TaGeSi in P4/mmm, No. 123
functional: vdW-DF2
heat of formation: 0.12 eV atom⁻¹

Tl₂LaAcSe₃S in Pm, No. 6
functional: GGA-PBEsol
heat of formation: -1.41 eV atom⁻¹

NbTl₂FrSeS₃ in Cm, No. 8
functional: GGA-PBEsol
heat of formation: -0.79 eV atom⁻¹

Pt₅Ir in C2/m, No. 12
functional: GGA-PBEsol
heat of formation: 0.04 eV atom⁻¹